First-principles data

Calculations on LaRhAuGa2 (space group P4/nmm) with DFT-r2SCAN yield a distance between the nearest rhodium and gallium atoms of 2.45 Å, a distance between the nearest gold and gallium atoms of 2.65 Å and a distance between the nearest lanthanum and gallium atoms of 3.33 Å.